Q: What does hybrid DFT (HSE06) give for a rhenium substitutional on silicon in alpha-quartz SiO2 (No. 154) (charge +1, spin 1, about C2 symmetry, nucleus: Re with 4 O at 1.82 to 1.83 Å, part of the defect and with the most spin) (remark: transition-metal guests' couplings missed their lab check; the orbital term is left out, and may be large)?
A: The anisotropic ¹⁸⁷Re hyperfine constant b (A∥ = a + 2b) is -33.9 MHz.